Computed values

band alignment (HSE06, as a correction to r2SCAN+rVV10) run on PdAsSe (Pbcn), (100) surface finished: height of the HSE06 conduction band edge above the water reduction level at pH 7 = -0.68 eV, VBM offset below the O₂/H₂O redox level at pH 7 (HSE06) = 0.56 eV, lesser of the H₂ and O₂ evolution margins in neutral water at the lowest-energy facet with the HSE06 hybrid functional = -0.68 eV